First-principles data

Crystal  Symmetry  Case  Functional  Remark  Result
(100)-oriented ZnAlNO surface  Pca21, No. 29  film 11.0 angstroms in thickness  DFT-r2SCAN  -  computed energy band gap 2.2 eV
Hf3RuZn2  -  thin (110)-oriented layer, thickness ≈ 9 Å  DFT-PBEsol  -  computed energy band gap 0.0 eV
CaZnSbH  R-3m, No. 166  Te_Sb center, 1-in-8 replacement  DFT-HSE06  doubtful: it includes the strain energy of another functional's geometry  substitution energy E_sub 0.3 eV
V2Se  P4/nmm, No. 129  -  DFT (LDA)  -  N(E) within ~0.2 eV of EF 0.850 states/eV per atom
WCrFeAl  F-43m  neutral Al-on-W antisite, 32-atom cell  DFT-PBEsol  -  average outward displacement of the defect's nearest neighbors -0.004 angstrom; maximum host-atom displacement Δr_max 0.020 angstrom
TiF  R-3m  sheet, 1 layer  DFT-r2SCAN  -  E_vac − EF 4.1 eV
LaTiO3  R-3c  neutral O interstitial, 30-atom cell, from the pure elements  MACE-MPA-0 (machine-learned potential)  -  defect formation energy -2.4 eV
chalcopyrite-type CuPN2  -  As_N center, 1-in-20 replacement  DFT-HSE06  -  a-axis lattice constant 4.567 angstrom; c lattice constant 7.710 angstrom; average distance from the dopant site to its 2 nearest neighbors 2.154 angstrom; atomic volume change ΔΩ/Ω0 4.606 %
MnPt8  I4/mmm, No. 139  neutral Mn_Pt center (next to 2 Mn and 10 Pt), 27 atoms per supercell  DFT-r2SCAN  -  average outward displacement of the defect's nearest neighbors -0.022 angstrom; maximum host-atom displacement Δr_max 0.087 angstrom
(0001)-oriented In2Au2Sn surface  P-3m1, No. 164  film 12.8 angstroms in thickness  r²SCAN+SOC  -  surface energy 0.4 J/m^2
In5GaPAs5  Cm, No. 8  -  SevenNet-0 (machine-learned potential)  -  bulk modulus K 46 GPa
ErAl3C3  P63/mmc  neutral Al vacancy (3-fold site), 42-atom cell  DFT-PBEsol  -  average outward displacement of the defect's nearest neighbors 0.066 angstrom; maximum host-atom displacement Δr_max 0.108 angstrom